Simulation summary

We ran r2SCAN+D3(BJ) on a sheet of HfTiPt2Se8 (C2) (1 layer) (remark: doubtful: the result may have an error that comes from the set-up or the analysis) and found that its ionisation energy is 5.7 eV.
We ran r²SCAN on a substitutional indium impurity at the palladium site (site 3 of 3) in Cu₆Pd₆Y (C2/m, monoclinic) (site fraction 1/12) and found that its average DOS within approximately ±0.4 eV of the Fermi level is 0.344 states/eV per atom.
When a substitutional sulfur impurity at the phosphorus site (site 3 of 3) in In₇NP₆ (Cm, monoclinic) (site fraction 1/12) is calculated with r2SCAN+D3(BJ), the calculated ε(lowest unoccupied) − ε(highest occupied) is 0.000 eV.
We ran HSEsol on the CaIn₂Ni(001) surface (Cmcm, orthorhombic) (slab thickness = 15.0 Å) and found that its average DOS within approximately ±0.2 eV of the Fermi level is 0.504 states/eV per atom.
When a substitutional zirconium impurity at the scandium site (site 2 of 3) in AlIn₂N₆Sc₃ (Pmm2, orthorhombic) (site fraction 1/12) is calculated with r²SCAN, the calculated widest DOS gap near the Fermi level EF is 1.613 eV and the calculated ε(lowest unoccupied) − ε(highest occupied) is 0.000 eV.
We ran HISS on the ordered YSc₁.₅Ga₀.₅N₃(100) surface (C2/m, monoclinic) (slab thickness = 20.6 Å) and found that its calculated band gap Eg is 2.0 eV.
When dimolybdenum trisulfide (P2₁/m, monoclinic) is calculated with GGA-PBEsol, the enthalpy of formation is -0.8 eV per atom. In experiments on it, the formation enthalpy is -98 kcal/mol (298 K).
We ran LDA on a substitutional gallium impurity at the magnesium site in KMgSiTe₄Tl (I222, orthorhombic) (site fraction 1/4) (remark: doubtful: it includes the strain energy of another functional's geometry) and found that its substitution energy is 1.6 eV.
We ran HSE on ordered BeSn₀.₅Si₀.₅SbAs (P1, triclinic) and found that its enthalpy of formation is -0.1 eV per atom.
When the (110) surface of HfTa3WC5 (I4mm) (4.5 Å film) is calculated with GGA-PBEsol, the work function is 3.5 eV.
We ran HSE on the Cd₅HgTe₆(100) surface (C2, monoclinic) (slab thickness = 6.9 Å) and found that its ionisation energy is 5.6 eV.
When Ga₂S₃Te₂ (C2/m, monoclinic) is calculated with rev-vdW-DF2 (remark: doubtful: the cell and its end members may not have kept one structure), the Ga₂Te₅–Ga₂S₅ mixing energy (C2/m endmembers as reference) is -4.774 meV atom⁻¹.
When a substitutional manganese impurity at the titanium site in D019 InTi₃ (site fraction 1/18) is calculated with r²SCAN, the spin polarisation near the Fermi level is -2.59 %, the total magnetic moment per cell is 2.759 μB and the largest atomic spin magnetic moment is 3.889 μB.
When a substitutional ruthenium impurity at the antimony site in Sb₂Se₂Te (R-3m, rhombohedral) (site fraction 1/14) is calculated with GGA-PBEsol (remark: doubtful: it includes the strain energy of another functional's geometry), the substitution energy is 0.8 eV.
When a substitutional rhodium impurity at the iridium site in IrNiSr₂ (R3m, rhombohedral) (site fraction 1/7) is calculated with r²SCAN, the average DOS within approximately ±0.4 eV of the Fermi level is 1.141 states/eV per atom.
We ran HSEsol on the BrIPb(010) surface (Pnma, orthorhombic) (slab thickness = 11.2 Å) and found that its conduction band minimum below the vacuum level is 3.8 eV.